Simulation summary

Formula	Case	Method	Remark	Activation energy relative to the separately adsorbed reactants [eV]
the reaction CCHCHCCCHO* + O* → CCHCHCCCO* + OH* on Rh(211)	-	r2SCAN+rVV10//rev-vdW-DF2	the same calculation in rev-vdW-DF2 missed its lab check; the slab's lower magnetic state isn't used	1.43
the reaction MoCp2Cl2* + H* → MoCp2Cl* + HCl* on Mo(110)	-	r2SCAN+rVV10//rev-vdW-DF2	the same calculation in rev-vdW-DF2 missed its lab check; the barrier may be far too high, as the path may not begin at the reactant's lowest pose; probably too high; only an estimate, as no saddle converged	3.20
the reaction cyclo[C(CH2)CHCHCHCH]* + O* → cyclo[C(CH)CHCHCHCH]* + OH* on Ru(0001)	-	RPBE//rev-vdW-DF2	-	1.87
reaction Ir(MeCp)(cod)* + H* → Ir(cod)* + MeCpH* on Ir(211)	MeCpH: 1-methylcyclopentadiene, cod: 1,5-cyclooctadiene	optB88-vdW//rev-vdW-DF2	the same calculation in rev-vdW-DF2 missed its lab check; a much lower path may exist	1.42